At the HSE12s level, Mg2ZnAs2 [P3m1] (-2.25% biaxial strain in the (0001) plane) shows a theoretical VBM–CBM gap of 1.2 eV.
According to r2SCAN+rVV10, Sn2BiSbSe5 [R3m] has a density of states within about 0.2 eV of the Fermi energy of 0.087 states/eV per atom.
According to hybrid DFT (HSE06), SrMg [Pm3̄m] has a density of states within about 0.2 eV of the Fermi energy of 0.719 states/eV per atom and a mean Fermi speed of 6.154 10⁵ m/s.
According to r2SCAN+rVV10, TaAsO₅ [P4/nmm] ([110] axis strained uniaxially by -1.2%) has a strain-induced change in total energy of 0.905 meV/atom and a σ (uniaxial, tension positive) of -1.892 GPa.
According to hybrid DFT (HSE06), SrFeIrP2 [I-4m2] has a mean atomic volume of 17 Å³/atom.
At the DFT (r2SCAN) level, Cd₂InN [R3̄m] shows a theoretical VBM–CBM gap of 0.0 eV.
According to PET-OMAD-S+D3(BJ) (machine-learned potential), RuIn₃ [P4₂/mnm] has a lowest Γ-point phonon frequency excluding acoustic modes (imaginary reported as negative) of 47.49 1/cm.
At the DFT (r2SCAN) level, La2Cu2I [P-6m2] (on the lattice of La2Ni2I) shows an electrical resistivity at 300 K of 107 uOhm cm.
At the TPSSh level, TiRhBi [F4̄3m] shows a theoretical VBM–CBM gap of 1.3 eV.
At the hybrid DFT (HSE06) level, MoRuRhPt [Pmmm] shows a theoretical VBM–CBM gap of 0.0 eV.
At the r2SCAN+D4 level, ordered Ga₀.₅Al₀.₅As₀.₅Sb₀.₅ [P3m1] (biaxially strained by -1.2% in the (0001) plane) shows a strain-induced change in total energy of 3.583 meV/atom and a half-trace of the in-plane stress tensor (compression negative) of -1.939 GPa.
In the lab, unstrained ZnSnO3 (R3c) shows a band gap of 3.4 eV. At the PBEsol+D3(BJ) level, LiNbO3-type ZnSnO₃ [R3c] ([0001] axis strained uniaxially by +0.75%) shows a theoretical minimum direct band gap of 1.258 eV.
According to DFT (PBEsol), Ni₉CdIn₂ [P3̄m1] (at the lattice parameters of Pt₉CdIn₂) (remark: without LO-TO splitting) has a highest phonon wavenumber at q = 0 (without LO–TO splitting) of 140 1/cm.
At the r2SCANh level, ordered Ga₀.₅Al₀.₅As [P2₁/m] (at the lattice parameters of GaAlP₂) shows a theoretical minimum direct band gap of 0.882 eV.
According to PET-MAD-S 1.6 (machine-learned potential), Zr₃CuAl₃Sn₂ [P6̄2m] has a c44 of 62.86 GPa, a Voigt-Reuss-Hill Poisson ratio ν_VRH of 0.302, a polycrystalline longitudinal sound velocity of 5.181 km s⁻¹, a shear sound speed (polycrystalline) of 2.760 km s⁻¹ and an elastic-constant Debye temperature TD of 343.1 K.
According to hybrid DFT (HSE06), ordered Ba₀.₈Ca₀.₂Te [R3̄m] has a lowest Γ-point phonon frequency excluding acoustic modes (imaginary reported as negative) of 34.72 1/cm.